Calculated properties

## MnIr4CuGa2 (P4/mmm)
DFT-r2SCAN results
enthalpy of formation: -0.36 eV/atom

## Zn4SSe2Te (I-42m)
DFT-HSE06 results
enthalpy of formation: -0.80 eV/atom

## KNaPH (P3m1), +3% [11-20] uniaxial strain
BEEF-vdW results
directionally averaged hole effective mass (harmonic mean): 1.190 m₀
total energy per atom referenced to zero strain: 2.178 meV atom⁻¹
uniaxial stress σ (positive in tension): 1.017 GPa

## HfTiAsB (P63mc)
DFT-r2SCAN results
enthalpy of formation: -0.87 eV/atom

## Mg2SnO4 (C2/m)
RPA@r2SCAN results
enthalpy of formation: -2.50 eV/atom

## TaPtSe4 (P2/m)
r2SCAN+D3(BJ) results
volume per atom: 22.7 Å³/atom

## WTa2VC3 (R3m)
revTPSS results
remark: doubtful: it includes the strain energy of another functional's geometry
enthalpy of formation: -0.49 eV/atom

## Y3GaSe2 (Immm), external pressure of 1.5 GPa
OFR2 results
density of states within about 0.2 eV of the Fermi energy: 0.220 states/eV per atom

## CaGe3Te4 (Pm)
DFT-HSE06 results
avg. NN distance at the Ca site (8 neighbors): 3.300 Å

## Ni2F5 (C2/c)
DFT-PBEsol results
enthalpy of formation: -1.59 eV/atom

## YScAl2N4 (I-4m2)
DFT-HSE06 results
calculated VBM–CBM gap: 2.12 eV

## PbFe4As10O22 (P-1), +1% biaxial strain in the (001) plane
DFT (LDA) results
remark: not the ground state
largest single-site spin moment (m_max): 3.646 μB

## Sb4Te3 (R-3m)
SevenNet-l3i5 (machine-learned potential) results
G_Hill: 14.70 GPa
aggregate Young's modulus Y (VRH): 38.26 GPa
single-crystal elastic constant C11: 58.48 GPa
single-crystal elastic constant C12: 22.39 GPa
single-crystal elastic constant C13: 24.31 GPa
single-crystal elastic constant C33: 36.98 GPa

## Ca2MgNi4Al3 (P-4m2), +0.8% [001] uniaxial strain
DFT-r2SCAN results
length of lattice vector a: 4.213 Å
lattice parameter c: 9.713 Å
mass density: 4.046 g cm⁻³
average distance from each atom to its closest neighbor: 2.555 Å
smallest first-neighbour distance of nickel: 2.376 Å
longest Ni bond length in the first coordination shell: 2.505 Å

## MnFePtNi (Pmmm), +1.5% biaxial strain in the (001) plane, other dimensions held
DFT-PBEsol results
average distance from each atom to its closest neighbor: 2.607 Å
smallest first-neighbour distance of platinum: 2.607 Å
longest Pt bond length in the first coordination shell: 2.620 Å

## Fe3Ni (P2/m)
RPA@PBEsol results
remark: doubtful: it includes the strain energy of another functional's geometry
enthalpy of formation: -0.03 eV/atom

## In5GaP2As4 (P4mm), external pressure of 1.5 GPa
DFT-PBEsol results
volume per atom: 20.9 Å³/atom

## Ce4Pt3Au (Pmm2)
DFT (LDA) results
enthalpy of formation: -0.83 eV/atom

## VRuCoAg (Pmmm)
PBEsol+SOC results
remark: doubtful
density of states within about 0.2 eV of the Fermi energy: 0.856 states/eV per atom
largest single-site spin moment (m_max): 1.265 μB
largest absolute orbital contribution to an atom's magnetic moment: 0.098 μB

## WSBr4 (P-1), external pressure of 2 GPa
r2SCAN+D3(BJ) results
electron effective mass m*: 2.35 m₀

## NaLiGeTeO6 (R3)
DD-PBE0 results
strong-absorption edge at α = 10 × 10⁴ cm⁻¹: 7.324 eV
589 nm reflectivity: 6.407 %
real part of the complex refractive index at 589 nm: 1.678
k at 589 nm: 0.000
real part of the complex refractive index at 193 nm: 1.891
k at 193 nm: 0.000

## LiGaS2 (Pmn21)
SOGGA results
total energy with respect to the I-42d-ordered phase: 93.52 meV atom⁻¹

## Ag2ZnGeS2Se2 (Fmm2)
GW (G0W0 from r2SCAN) results
calculated VBM–CBM gap: 1.10 eV

## MgNb2S4 (Imm2), at 4 GPa
DFT-HSE06 results
calculated minimum direct band gap: 1.086 eV

## Hf3VMoC5 (Cm)
PET-OMat-S (machine-learned potential) results
enthalpy of formation: -0.63 eV/atom

## Nb6Pd3Au (Amm2)
DFT-HSE06 results
volume per atom: 16.9 Å³/atom

## OsSnPb (Ima2)
v2-sregTM results
density of states within about 0.2 eV of the Fermi energy: 0.868 states/eV per atom

## CrAsSe (Pca21), ↑↑↓↓
HLE17 results
largest single-site spin moment (m_max): 3.456 μB

## C40 VSi2
DFT (LDA) results
density of states within about 0.2 eV of the Fermi energy: 0.586 states/eV per atom

## Sn2SiGe2 (R3m)
PET-OMat-S (machine-learned potential) results
volume per atom: 28.0 Å³/atom

## RuFe2ZnC (P4/mmm), external pressure of 10 GPa
DFT-r2SCAN results
volume per atom: 11.2 Å³/atom

## Pb5SO8 (P21/c), -2% biaxial strain in the (001) plane
DFT-PBEsol results
calculated minimum direct band gap: 2.360 eV